Computed values

At the DD-RSH-CAM level, a bromine substitutional on sulfur in Ge₄SSe₃ (space group No. 2) (atomically ordered alloy) shows a nearest-neighbour Br–Ge distance, charge state +1 of 2.65 Å and an off-center displacement of Br (charge state +1) of 0.05 Å.